{"compound": "BaSnO3", "space_group": "P21/c", "method": "r2SCAN", "calculated band gap [eV]": 3.13, "measured": "BaSnO3 (perovskite, Pm-3m): band gap = 3.2 eV"}
{"compound": "Y3Ir4P4", "space_group": "#71", "method": "r2SCAN", "real permittivity ε′ at 633 nm": 8.5, "imaginary permittivity ε″ at 633 nm": 15}
{"compound": "NaTl2AlF6", "space_group": "#166", "method": "r²SCAN shifted to the HSE06 gap", "zero-frequency electronic refractive index": 1.69, "electronic dielectric constant": 2.84, "optical constant n at 589 nm": 1.71, "long-wavelength birefringence": 0.015, "589 nm birefringence": 0.017, "reciprocal dispersive power": 37}
{"compound": "Na6ZnF8", "space_group": "#225", "method": "r2SCAN", "Bader volume averaged over Na sites [Å³]": 8.0, "Bader volume averaged over Zn sites [Å³]": 8.5, "Bader volume averaged over F sites [Å³]": 16.5}
{"compound": "NaUCl4", "space_group": "C2/m", "method": "r²SCAN+rVV10 shifted to the HSE06 gap", "calculated excess of the optical onset over the energy gap [eV]": 0.04, "threshold energy for direct absorption of 10 per micrometer [eV]": 3.93, "589 nm absorption coefficient due to k-conserving transitions [per μm]": 0.00, "ideal solar cell efficiency for a 0.5 μm thick absorber with direct absorption only [%]": 17.0}
{"compound": "Sr2Pd4InSn", "space_group": "#164", "method": "r2SCAN", "principal EFG component Vzz at the Sr site [×10²¹ V/m²]": -7.39, "ηQ(Sr)": 0.00, "magnitude of e²qQ/h at the Sr site [MHz]": 54.5, "highest-frequency Sr NQR line [MHz]": 9.08, "principal EFG component Vzz at the In site [×10²¹ V/m²]": 18.4, "ηQ(In)": 0.00}
{"compound": "La3Cu9In2", "space_group": "#71", "method": "r2SCAN", "ε″ (interband, 0.5 eV)": 105, "ε″ (interband, 0.75 eV)": 60, "ε″ (interband, 1 eV)": 43, "ε″ (interband, 1.25 eV)": 33, "ε″ (interband, 1.5 eV)": 25, "ε″ (interband, 2 eV)": 16}
{"compound": "Au2SnP2", "space_group": "#63", "method": "HSE06", "calculated band gap [eV]": 0.00}